1. trigonal InSi2SCl (P3m1), temperature: 300, bands: hse06, carriers: electrons, doping: 19: r2SCAN's bands fitted to HSE06's (with spin-orbit coupling) HSE06+SOC band gap of the bands used 2.21 eV